Simulation summary

α-cristobalite SiO2(101) with 4.9 single silanols per nm², recoil ejection of Si(OH) from the surface, kick along the outward normal to the group Si(OH) as a whole, which has 3 Si-O bonds to the surface and whose Si lies 1.59 Å below the highest atom, 1.63 nm² cell at 0 K, one trajectory after a recoil of 25.19 eV | r2SCAN molecular dynamics | restoring force on Si(OH) at 5.23 fs: 9.80 eV/Å | restoring force on Si(OH) at 10.66 fs: 12.16 eV/Å | restoring force on Si(OH) at 17.54 fs: 8.13 eV/Å | restoring force on Si(OH) at 25.41 fs: 5.85 eV/Å | restoring force on Si(OH) at 34.8 fs: 2.88 eV/Å | restoring force on Si(OH) at 45.87 fs: 2.28 eV/Å